formula  symmetry  case  theory  remark  result
YCI  No. 12  sheet, 2L  LDA  -  near-Fermi-level density of states (DOS, window half-width ≈ 0.2 eV) 0.278 states/eV per atom
ordered Zr₀.₂Ti₀.₈N  No. 87  -  LDA (VWN)  -  near-Fermi-level density of states (DOS, window half-width ≈ 0.2 eV) 0.430 states/eV per atom
HfZrC2  P4/mmm  (110) surface, 9.3 Å film  PBEsol  doubtful: the k-mesh, or the interpolation on it, may be too coarse  near-Fermi-level density of states (DOS, window half-width ≈ 0.2 eV) 0.155 states/eV per atom
Li3In  Fm-3m  -  PBE  -  near-Fermi-level density of states (DOS, window half-width ≈ 0.2 eV) 0.400 states/eV per atom; ⟨vF⟩ 8.468 10⁵ m/s